Simulation summary

At the r²SCAN level, CuIr16O48Y7 (space group P31m, #157) shows a shear modulus of 48 GPa and a Young's modulus of 130 GPa.
At the r2SCAN+rVV10 level, Be4Se5Zn (space group C2, #5) shows a volume of 18.1 Å³/atom.
According to r²SCAN, the C6Ti5V4(13-2) surface (space group P21/m, #11) has a surface energy of 2.12 J/m2.
At the r2SCAN, against HSE06's band edges level, sodium incorporated on the magnesium sublattice in Al2LiMg15Te18 (space group P-1, #2) shows a defect's donor level, below the conduction-band bottom of 1.37 eV, a defect's acceptor level, above the valence-band top of 1.50 eV and a defect's deepest level, from the nearer band edge of 1.37 eV.